Relaxed structures from a DFT study of B on C's site next to Si on C's site in SiC (P63mc)

They can include metastable forms and reference structures, such as a clean host or a free molecule. Learned potentials proposed many of the starting structures, and made any amorphous part.

A periodic cell (BC198Si201, charge -1), relaxed in HSE06:
400
Lattice="15.3638 0 0 -7.6819 13.3055 0 0 0 20.1123" pbc="T T T"
Si -0.001 -0.001 0.001
Si 9.217 0.001 -0.001
Si -1.536 2.66 0.001
Si 1.536 2.661 0.001
Si 4.608 2.66 0.001
Si 0.002 5.325 0
Si 3.068 5.324 -0.002
Si -1.543 7.986 0.003
Si 1.535 7.985 -0.001
Si 4.608 7.985 -0.001
Si -3.071 10.64 0.003
Si -0.003 10.643 -0.001
Si 3.071 10.645 -0.002
Si 9.218 10.639 0.004
Si -4.61 13.302 0.002
Si -1.538 13.3 -0.001
C -0.003 0.007 1.887
C 3.072 0.004 1.888
C -1.522 2.647 1.889
C 7.641 2.586 1.885
C 10.79 2.598 1.887
C 1.538 2.661 1.888
C 4.602 2.657 1.889
C -2.971 5.294 1.889
C 0.03 5.322 1.885
C 3.052 5.324 1.884
C 6.069 5.323 1.886
Si 9.215 5.343 1.875
B -4.573 8.029 1.885
C -1.503 7.981 1.889
C 1.544 7.986 1.885
C 4.594 7.986 1.887
C 7.601 8.056 1.887
C 0.002 10.644 1.886
C 3.069 10.645 1.885
C -6.16 10.679 1.89
C -3.047 10.69 1.886
C 6.126 10.669 1.884
C -1.543 13.293 1.884
C 1.536 13.302 1.887
C 4.616 13.288 1.883
Si 6.125 1.734 2.514
Si 12.312 1.737 2.513
Si 0.005 1.77 2.515
Si 3.069 1.771 2.515
Si 9.218 1.769 2.523
Si -1.482 4.425 2.514
Si 1.539 4.435 2.515
Si 4.566 4.437 2.514
Si -3.046 7.082 2.534
Si 0.012 7.1 2.513
Si 3.068 7.099 2.514
Si 6.129 7.104 2.522
Si -4.586 9.807 2.518
Si -1.541 9.756 2.512
Si 1.534 9.757 2.512
Si 4.604 9.761 2.512
Si 7.657 9.8 2.512
Si -6.151 12.428 2.513
Si -3.067 12.424 2.514
Si -0.003 12.414 2.512
Si 3.073 12.415 2.513
Si 6.144 12.422 2.514
Si 7.481 4.308 2.592
Si 10.967 4.325 2.599
Si 9.175 7.354 2.633
C 0.003 1.773 4.409
C 3.071 1.774 4.409
C 6.14 1.766 4.411
C 9.219 1.778 4.419
C 12.297 1.766 4.411
C -1.521 4.43 4.413
C 1.539 4.434 4.41
C 4.599 4.434 4.411
C -3.057 7.083 4.445
C 0.006 7.095 4.41
C 3.072 7.096 4.409
C 6.143 7.095 4.42
C -4.605 9.785 4.432
C -1.538 9.756 4.411
C 1.536 9.758 4.407
C 4.608 9.759 4.408
C 7.677 9.767 4.413
C -6.147 12.425 4.409
C -3.071 12.423 4.411
C 0 12.418 4.408
C 3.073 12.419 4.408
C 6.145 12.42 4.41
C 7.642 4.41 4.467
C 10.796 4.415 4.473
C 9.2 7.135 4.506
Si 0.001 0 5.029
Si 3.073 0 5.028
Si 9.218 -0.001 5.029
Si -1.531 2.659 5.03
Si 1.537 2.661 5.029
Si 4.606 2.659 5.029
Si 0.006 5.323 5.031
Si 3.069 5.323 5.032
Si 9.215 5.325 5.017
Si -4.598 8.001 5.04
Si -1.534 7.98 5.036
Si 1.536 7.984 5.028
Si 4.607 7.984 5.031
Si -3.073 10.65 5.035
Si -0.003 10.642 5.026
Si 3.071 10.644 5.027
Si 6.144 10.647 5.031
Si -6.143 10.65 5.033
Si -1.538 13.301 5.032
Si 4.611 13.302 5.031
Si 7.672 2.645 5.055
Si 10.765 2.648 5.056
Si -3.047 5.322 5.063
Si 6.127 5.323 5.053
Si 7.667 8 5.067
C -0.001 0 6.917
C 3.073 0 6.916
C -1.536 2.659 6.919
C 1.537 2.661 6.916
C 4.609 2.661 6.917
C 7.681 2.651 6.935
C 10.756 2.65 6.936
C -3.062 5.321 6.942
C 0.003 5.324 6.92
C 3.071 5.324 6.919
C 6.136 5.326 6.934
C 9.218 5.318 6.917
C -4.6 7.99 6.933
C -1.529 7.987 6.926
C 1.537 7.985 6.917
C 4.605 7.986 6.92
C 7.668 7.993 6.945
C -3.067 10.648 6.925
C 0.001 10.645 6.916
C 3.072 10.645 6.916
C 6.142 10.646 6.92
C 9.215 10.648 6.923
C -1.535 13.304 6.92
C 1.536 13.303 6.918
C 4.608 13.304 6.919
Si 1.536 0.887 7.543
Si 4.609 0.886 7.543
Si 13.827 0.886 7.544
Si 0 3.549 7.544
Si 3.072 3.549 7.543
Si 6.144 3.547 7.549
Si 9.219 3.547 7.549
Si 1.536 6.211 7.545
Si 7.682 6.21 7.547
Si 10.756 6.211 7.545
Si 0.002 8.872 7.546
Si 3.071 8.872 7.544
Si 9.22 8.873 7.549
Si -4.608 11.531 7.544
Si -1.535 11.531 7.547
Si 1.536 11.53 7.543
Si 4.607 11.531 7.545
Si 7.68 11.532 7.546
Si 7.682 0.881 7.552
Si 10.754 0.881 7.552
Si 12.293 3.546 7.553
Si -1.531 6.214 7.554
Si 4.604 6.214 7.552
Si -3.068 8.873 7.551
Si 6.138 8.875 7.557
C 1.536 0.887 9.435
C 4.609 0.887 9.436
C 7.682 0.883 9.442
C 10.754 0.883 9.442
C 13.827 0.886 9.436
C 0 3.549 9.436
C 3.072 3.549 9.436
C 6.144 3.547 9.439
C 9.218 3.547 9.44
C 12.292 3.546 9.442
C -1.533 6.211 9.443
C 1.537 6.211 9.437
C 4.606 6.212 9.441
C 7.681 6.209 9.439
C 10.755 6.209 9.438
C -3.069 8.872 9.442
C 0.003 8.872 9.439
C 3.071 8.872 9.437
C 6.14 8.874 9.445
C 9.218 8.873 9.44
C -4.609 11.533 9.437
C -1.534 11.532 9.438
C 1.536 11.531 9.436
C 4.607 11.532 9.437
C 7.679 11.533 9.438
Si -0.001 0 10.056
Si 3.073 0 10.055
Si 6.145 -0.001 10.057
Si -1.535 2.66 10.056
Si 1.536 2.661 10.055
Si 4.608 2.66 10.055
Si 7.682 2.66 10.056
Si 10.755 2.659 10.057
Si -3.072 5.323 10.055
Si 0.002 5.323 10.057
Si 3.071 5.323 10.057
Si 6.144 5.323 10.055
Si 9.219 5.322 10.055
Si -4.608 7.985 10.054
Si -1.534 7.986 10.059
Si 1.536 7.985 10.057
Si 4.605 7.986 10.06
Si 7.68 7.985 10.055
Si -6.146 10.646 10.055
Si -3.071 10.646 10.056
Si 0.001 10.645 10.058
Si 3.072 10.645 10.057
Si 6.143 10.647 10.059
Si 1.536 13.303 10.06
Si 4.609 13.304 10.058
C 0 0.001 11.941
C 3.072 0.001 11.94
C 6.145 -0.001 11.941
C 12.291 -0.001 11.942
C -1.534 2.66 11.939
C 1.536 2.661 11.941
C 4.607 2.66 11.939
C 7.681 2.66 11.94
C 10.755 2.659 11.941
C -3.071 5.322 11.939
C 0.002 5.322 11.94
C 3.071 5.322 11.941
C 6.143 5.322 11.939
C 9.218 5.322 11.938
C -4.609 7.985 11.938
C -1.534 7.985 11.942
C 1.537 7.984 11.943
C 4.606 7.985 11.943
C 7.68 7.985 11.939
C -6.146 10.647 11.938
C -3.072 10.647 11.94
C 0 10.645 11.943
C 3.072 10.645 11.943
C 6.144 10.647 11.942
C 1.536 13.304 11.943
Si 0.001 1.774 12.57
Si 3.072 1.774 12.57
Si 6.143 1.773 12.567
Si 9.218 1.773 12.568
Si 12.293 1.773 12.567
Si -1.534 4.434 12.565
Si 1.536 4.435 12.571
Si 4.606 4.434 12.566
Si 7.68 4.435 12.564
Si 10.755 4.435 12.564
Si -3.072 7.097 12.565
Si 0.001 7.096 12.57
Si 3.072 7.096 12.571
Si 6.143 7.097 12.566
Si 9.218 7.097 12.563
Si -4.609 9.761 12.564
Si -1.536 9.758 12.57
Si 1.536 9.758 12.572
Si 4.608 9.758 12.572
Si 7.681 9.761 12.565
Si -6.146 12.42 12.569
Si -3.074 12.42 12.57
Si -0.001 12.418 12.572
Si 3.073 12.418 12.572
Si 6.146 12.42 12.571
C 9.217 7.098 14.449
C -4.61 9.764 14.45
C 0.001 1.774 14.461
C 3.071 1.774 14.461
C 6.14 1.772 14.454
C 9.218 1.773 14.456
C 12.295 1.772 14.454
C -1.53 4.432 14.451
C 1.537 4.434 14.461
C 4.604 4.432 14.454
C 7.678 4.434 14.45
C 10.756 4.434 14.451
C -3.071 7.097 14.451
C 0.002 7.095 14.459
C 3.072 7.096 14.461
C 6.142 7.096 14.453
C -1.537 9.758 14.459
C 1.536 9.758 14.462
C 4.608 9.758 14.461
C 7.681 9.763 14.452
C -6.146 12.422 14.458
C -3.074 12.421 14.458
C -0.001 12.419 14.462
C 3.073 12.419 14.462
C 6.146 12.42 14.461
Si 0.001 0.001 15.084
Si 3.072 0 15.084
Si 6.143 0 15.082
Si 9.218 0 15.082
Si 12.292 0 15.082
Si -1.534 2.661 15.08
Si 1.536 2.661 15.084
Si 4.607 2.66 15.081
Si 7.676 2.658 15.069
Si 10.76 2.659 15.069
Si -3.065 5.319 15.064
Si 0.001 5.321 15.081
Si 3.071 5.321 15.082
Si 6.139 5.32 15.068
Si 9.216 5.322 15.067
Si -4.609 7.991 15.066
Si -1.536 7.982 15.078
Si 1.536 7.983 15.084
Si 4.608 7.983 15.081
Si 7.68 7.989 15.065
Si -6.145 10.648 15.077
Si -3.074 10.647 15.079
Si -0.001 10.644 15.084
Si 3.072 10.645 15.084
Si 6.146 10.646 15.082
C 7.671 2.654 16.946
C 10.764 2.654 16.946
C -3.057 5.315 16.936
C 6.133 5.318 16.946
C 9.214 5.321 16.948
C -4.608 7.997 16.938
C 7.676 7.995 16.937
C 0 0.001 16.968
C 3.072 0.001 16.969
C 6.143 0 16.965
C 9.218 0 16.966
C 12.292 0 16.966
C -1.534 2.66 16.966
C 1.536 2.661 16.969
C 4.607 2.66 16.967
C 0.002 5.321 16.966
C 3.07 5.321 16.967
C -1.533 7.982 16.957
C 1.536 7.984 16.967
C 4.607 7.984 16.965
C -0.001 10.644 16.967
C 3.072 10.645 16.968
C 6.145 10.647 16.965
C -6.146 10.65 16.958
C -3.073 10.65 16.958
Si 7.658 6.226 17.549
Si 10.78 6.218 17.536
Si 1.536 0.887 17.6
Si 4.608 0.886 17.599
Si 7.679 0.884 17.594
Si 10.756 0.886 17.594
Si 13.828 0.887 17.598
Si 0 3.549 17.599
Si 3.072 3.548 17.599
Si 6.145 3.549 17.59
Si 9.217 3.522 17.551
Si 12.292 3.55 17.59
Si -1.535 6.21 17.594
Si 1.535 6.21 17.597
Si 4.606 6.21 17.594
Si -3.067 8.876 17.586
Si -0.002 8.87 17.599
Si 3.072 8.871 17.598
Si 6.144 8.873 17.594
Si 9.213 8.874 17.58
Si -4.61 11.53 17.598
Si -1.538 11.531 17.597
Si 1.535 11.531 17.599
Si 4.609 11.532 17.596
Si 7.683 11.532 17.598
C 9.217 3.504 19.421
C 7.642 6.234 19.418
C 10.797 6.218 19.386
C 1.536 0.887 19.491
C 4.608 0.887 19.49
C 7.679 0.883 19.484
C 10.756 0.884 19.486
C 13.827 0.887 19.488
C 0.001 3.548 19.49
C 3.072 3.548 19.49
C 6.145 3.548 19.485
C 12.293 3.547 19.483
C -1.531 6.209 19.485
C 1.536 6.211 19.486
C 4.603 6.21 19.486
C -3.059 8.881 19.459
C 0.001 8.87 19.488
C 3.071 8.871 19.488
C 6.138 8.876 19.484
C 9.204 8.878 19.456
C -4.61 11.531 19.489
C -1.536 11.532 19.484
C 1.535 11.532 19.489
C 4.606 11.532 19.485
C 7.68 11.534 19.488
Si 9.225 5.33 19.835
Si 7.679 2.656 20.106
Si 10.759 2.66 20.106
Si -3.071 5.325 20.11
Si 6.142 5.324 20.107
Si -4.61 7.986 20.083
Si 7.682 7.995 20.109
Si 6.142 10.649 20.11
Si 4.609 13.303 20.11

A periodic cell (BC198Si201, charge +1), relaxed in DD-r2SCAN (15.1% exact exchange):
400
Lattice="15.3472 0 0 -7.6736 13.291 0 0 0 20.0951" pbc="T T T"
Si 9.204 0.007 -0.001
Si -0.009 10.631 -0.001
Si 9.415 5.54 1.815
B 10.688 7.732 1.831
C 9.2 0.013 1.887
C -1.502 2.629 1.884
C 1.551 2.65 1.884
C 10.784 2.615 1.884
C 4.611 2.663 1.883
C 7.693 2.69 1.881
C -2.921 5.256 1.879
C 0.054 5.308 1.882
C 3.072 5.321 1.882
C 6.098 5.348 1.882
C -1.516 7.955 1.887
C 1.532 7.978 1.882
C 4.57 7.991 1.884
C 7.558 8.064 1.886
C -3.098 10.578 1.879
C -0.017 10.63 1.886
C 3.048 10.643 1.882
C 9.175 10.634 1.883
C 6.093 10.669 1.877
C -4.603 13.281 1.883
C -1.539 13.282 1.882
C 4.603 13.282 1.88
C 7.676 13.282 1.883
Si 12.31 1.739 2.514
Si 0.022 1.756 2.514
Si 3.079 1.765 2.513
Si 6.135 1.771 2.517
Si 9.225 1.783 2.526
Si -1.437 4.394 2.514
Si 1.561 4.423 2.514
Si 4.582 4.436 2.514
Si 0.018 7.079 2.514
Si 3.054 7.093 2.514
Si 6.077 7.117 2.534
Si -1.539 9.72 2.518
Si 1.522 9.748 2.513
Si 4.574 9.762 2.515
Si 7.599 9.825 2.52
Si -6.143 12.409 2.514
Si -3.083 12.388 2.517
Si -0.002 12.402 2.515
Si 3.061 12.411 2.514
Si 6.128 12.42 2.515
Si 11.004 4.313 2.617
Si 7.536 4.433 2.598
Si -2.998 7.008 2.556
Si -4.667 9.755 2.552
Si 9.031 7.496 2.768
C 0.012 1.765 4.405
C 3.078 1.767 4.403
C 6.144 1.772 4.404
C 9.215 1.782 4.414
C 12.288 1.768 4.408
C -1.509 4.419 4.41
C 1.547 4.425 4.405
C 4.606 4.433 4.406
C 7.655 4.433 4.45
C -3.054 7.067 4.447
C 0.005 7.083 4.407
C 3.064 7.09 4.406
C 6.124 7.098 4.424
C -4.612 9.745 4.425
C -1.539 9.737 4.408
C 1.529 9.747 4.404
C 4.594 9.753 4.406
C 7.656 9.758 4.415
C -6.138 12.4 4.404
C -3.069 12.398 4.403
C 0 12.405 4.404
C 3.067 12.409 4.404
C 6.136 12.409 4.406
C 10.789 4.414 4.474
C 9.164 7.14 4.535
Si 9.207 0.001 5.029
Si 12.276 -0.001 5.032
Si -1.52 2.65 5.032
Si 7.675 2.649 5.046
Si 1.543 2.654 5.028
Si 4.606 2.658 5.028
Si 0.016 5.312 5.033
Si 3.07 5.318 5.032
Si 9.217 5.31 5.043
Si -1.523 7.967 5.044
Si 1.532 7.976 5.03
Si 4.584 7.985 5.038
Si -3.064 10.631 5.034
Si -0.003 10.631 5.028
Si 3.059 10.638 5.029
Si 6.12 10.646 5.038
Si 9.197 10.638 5.045
Si -7.672 13.289 5.03
Si -4.603 13.288 5.028
Si -1.533 13.288 5.026
Si 10.759 2.64 5.062
Si -3.029 5.305 5.074
Si 6.12 5.327 5.058
Si -4.579 7.979 5.073
Si 7.617 8.007 5.112
C 6.138 0 6.908
C 9.207 0.001 6.912
C 12.276 0 6.913
C 10.747 2.649 6.932
C -1.529 2.654 6.914
C 1.539 2.656 6.909
C 4.606 2.659 6.909
C 7.675 2.657 6.92
C -3.054 5.312 6.941
C 0.007 5.315 6.915
C 3.072 5.318 6.913
C 6.134 5.322 6.928
C 9.213 5.317 6.919
C -4.597 7.976 6.938
C -1.528 7.975 6.923
C 1.534 7.976 6.912
C 4.596 7.98 6.919
C -3.069 10.631 6.913
C -0.002 10.633 6.91
C 3.065 10.636 6.911
C 6.131 10.636 6.918
C 9.204 10.632 6.919
C -7.673 13.289 6.911
C -4.603 13.289 6.909
C 7.652 7.988 6.961
Si 1.536 0.885 7.54
Si 4.604 0.886 7.539
Si 7.673 0.883 7.544
Si 13.813 0.883 7.542
Si 0.005 3.542 7.542
Si 3.071 3.545 7.54
Si 6.137 3.544 7.546
Si 9.212 3.54 7.55
Si 1.538 6.204 7.543
Si 0.003 8.863 7.546
Si 3.062 8.865 7.545
Si -4.603 11.519 7.543
Si -1.534 11.52 7.541
Si 1.531 11.52 7.541
Si 4.597 11.522 7.545
Si 7.668 11.521 7.546
Si 10.742 0.879 7.551
Si 12.286 3.537 7.554
Si -1.522 6.203 7.555
Si 4.598 6.208 7.551
Si 7.671 6.203 7.556
Si 10.753 6.199 7.555
Si -3.059 8.863 7.555
Si 6.119 8.872 7.567
Si 9.208 8.865 7.558
C 1.535 0.885 9.427
C 4.604 0.886 9.426
C 7.673 0.885 9.429
C 10.742 0.882 9.434
C 13.812 0.884 9.429
C 0.003 3.544 9.428
C 3.07 3.545 9.427
C 6.138 3.544 9.43
C 9.209 3.544 9.433
C 12.281 3.54 9.436
C -1.529 6.204 9.437
C 1.537 6.205 9.429
C 4.602 6.206 9.434
C 7.674 6.202 9.436
C 10.746 6.201 9.436
C -3.065 8.862 9.436
C 0.002 8.863 9.432
C 3.066 8.864 9.431
C 6.13 8.866 9.444
C 9.209 8.862 9.437
C -4.604 11.519 9.428
C -1.534 11.52 9.427
C 1.533 11.52 9.429
C 4.6 11.52 9.431
C 7.671 11.519 9.431
Si 0 0 10.05
Si 3.07 0 10.048
Si 6.138 0 10.049
Si 1.536 2.657 10.049
Si 4.603 2.657 10.048
Si 7.673 2.657 10.05
Si 12.277 -0.001 10.052
Si -1.531 2.655 10.05
Si 10.745 2.655 10.052
Si -3.064 5.314 10.052
Si 0.005 5.316 10.051
Si 3.069 5.317 10.051
Si 6.137 5.317 10.051
Si 9.21 5.315 10.053
Si -4.602 7.975 10.053
Si -1.53 7.976 10.054
Si 1.535 7.976 10.052
Si 4.597 7.978 10.057
Si 7.67 7.977 10.053
Si -6.14 10.636 10.051
Si -3.068 10.635 10.051
Si 0 10.634 10.051
Si 3.066 10.635 10.052
Si 6.134 10.637 10.056
Si 1.533 13.289 10.052
C 0 0 11.931
C 3.07 0.001 11.93
C 6.139 0 11.93
C 9.207 -0.001 11.933
C 12.278 -0.001 11.933
C -1.531 2.655 11.929
C 1.536 2.657 11.931
C 4.603 2.657 11.929
C 7.673 2.657 11.929
C 10.744 2.656 11.931
C -3.066 5.315 11.93
C 0.005 5.316 11.93
C 3.069 5.317 11.931
C 6.137 5.317 11.93
C 9.208 5.316 11.929
C -4.603 7.976 11.93
C -1.532 7.976 11.933
C 1.535 7.975 11.933
C 4.6 7.976 11.935
C 7.671 7.977 11.931
C -6.14 10.636 11.929
C -3.068 10.635 11.93
C 0 10.634 11.933
C 3.067 10.634 11.934
C 6.136 10.636 11.934
Si 0.003 1.771 12.559
Si 3.07 1.772 12.558
Si 6.137 1.771 12.556
Si 9.208 1.771 12.556
Si 12.281 1.771 12.556
Si -1.528 4.427 12.551
Si 1.537 4.429 12.559
Si 4.601 4.429 12.555
Si 7.672 4.429 12.552
Si 10.745 4.429 12.552
Si -3.066 7.089 12.553
Si 0.002 7.087 12.559
Si 3.067 7.088 12.561
Si 6.135 7.09 12.555
Si 9.207 7.09 12.551
Si -1.534 9.748 12.559
Si 1.533 9.747 12.561
Si 4.602 9.749 12.561
Si -4.604 9.751 12.552
Si 7.672 9.751 12.554
Si -6.138 12.408 12.557
Si -3.069 12.406 12.558
Si -0.001 12.405 12.561
Si 3.069 12.406 12.561
Si 6.139 12.407 12.561
C 0.004 1.771 14.447
C 3.07 1.771 14.448
C 6.135 1.77 14.443
C 9.208 1.772 14.444
C 12.283 1.771 14.442
C -1.524 4.424 14.434
C 1.538 4.428 14.447
C 4.6 4.427 14.441
C 7.669 4.429 14.437
C 10.745 4.429 14.437
C -3.067 7.088 14.437
C 0.002 7.086 14.446
C 3.067 7.088 14.45
C 6.134 7.089 14.44
C 9.206 7.091 14.435
C -1.535 9.747 14.447
C 4.602 9.749 14.45
C -4.605 9.754 14.436
C 7.671 9.754 14.439
C -6.138 12.409 14.445
C -3.069 12.407 14.447
C 6.139 12.407 14.449
C 1.533 9.747 14.45
C -0.001 12.405 14.45
C 3.069 12.406 14.45
Si -3.055 5.309 15.038
Si 6.131 5.314 15.05
Si 9.205 5.315 15.043
Si -4.604 7.982 15.041
Si 7.669 7.982 15.044
Si 0.001 0.001 15.067
Si 3.07 0 15.067
Si 6.138 0 15.068
Si 9.207 0.001 15.068
Si 12.278 0.001 15.067
Si -1.529 2.656 15.063
Si 1.537 2.657 15.068
Si 4.603 2.657 15.065
Si 7.668 2.655 15.053
Si 10.749 2.655 15.052
Si 0.004 5.314 15.064
Si 3.069 5.315 15.066
Si -1.533 7.973 15.06
Si 1.533 7.975 15.069
Si 4.601 7.976 15.065
Si -6.14 10.638 15.057
Si -3.07 10.635 15.062
Si -0.002 10.633 15.07
Si 3.066 10.634 15.069
Si 6.137 10.636 15.065
C -1.528 2.654 16.948
C 7.665 2.654 16.935
C 10.753 2.652 16.932
C -3.043 5.302 16.907
C 0.008 5.313 16.949
C 6.127 5.314 16.929
C 9.205 5.316 16.927
C -4.604 7.986 16.915
C -1.531 7.971 16.942
C 7.663 7.988 16.919
C -6.142 10.638 16.94
C -3.071 10.635 16.946
C 0.001 0 16.953
C 3.07 -0.001 16.954
C 6.137 -0.001 16.955
C 9.206 0.002 16.954
C 12.278 0.001 16.952
C 1.538 2.656 16.954
C 4.604 2.658 16.952
C 3.07 5.316 16.951
C 1.533 7.975 16.953
C 4.599 7.977 16.95
C -0.004 10.633 16.955
C 3.064 10.635 16.954
C 6.135 10.637 16.95
Si 9.211 3.52 17.526
Si 7.648 6.222 17.517
Si 10.782 6.203 17.481
Si 9.199 8.865 17.544
Si 1.536 0.885 17.58
Si 4.603 0.886 17.58
Si 7.67 0.886 17.578
Si 10.744 0.885 17.576
Si 13.814 0.884 17.578
Si 0.005 3.542 17.579
Si 3.071 3.544 17.58
Si 6.138 3.547 17.568
Si 12.286 3.54 17.563
Si -1.525 6.199 17.567
Si 1.537 6.203 17.578
Si 4.599 6.206 17.573
Si -3.064 8.861 17.556
Si -0.002 8.86 17.58
Si 3.064 8.864 17.579
Si 6.131 8.867 17.571
Si -4.607 11.517 17.574
Si -1.539 11.518 17.58
Si 1.529 11.521 17.582
Si 4.598 11.522 17.577
Si 7.671 11.52 17.575
C 10.809 6.193 19.326
C 9.215 3.517 19.409
C 7.638 6.233 19.395
C -3.066 8.855 19.444
C 9.19 8.863 19.43
C 1.536 0.882 19.473
C 4.602 0.887 19.473
C 7.668 0.894 19.476
C 10.742 0.889 19.47
C 13.815 0.88 19.47
C 0.009 3.54 19.472
C 3.074 3.545 19.472
C 12.291 3.535 19.46
C 6.141 3.554 19.467
C -1.517 6.196 19.462
C 1.541 6.205 19.468
C 4.602 6.209 19.468
C -0.006 8.859 19.473
C 3.061 8.867 19.471
C 6.127 8.87 19.467
C -4.611 11.512 19.47
C -1.546 11.515 19.476
C 1.524 11.525 19.475
C 4.593 11.523 19.467
C 7.668 11.517 19.47
Si 9.223 5.337 19.763
Si 10.731 7.948 19.982
Si 12.276 0.001 20.089
Si -1.521 2.649 20.091
Si 1.542 2.654 20.093
Si 4.606 2.66 20.089
Si 7.676 2.673 20.077
Si 10.757 2.661 20.082
Si -3.039 5.302 20.072
Si 0.017 5.312 20.09
Si 3.071 5.319 20.09
Si 6.135 5.327 20.075
Si -1.538 7.964 20.09
Si 1.53 7.976 20.091
Si 4.592 7.982 20.089
Si 7.664 7.991 20.068
Si -3.081 10.614 20.079
Si 3.058 10.638 20.091
Si 6.124 10.643 20.084
Si 9.2 10.627 20.079
Si -7.673 13.288 20.091
Si -4.605 13.286 20.09
Si -1.539 13.289 20.089
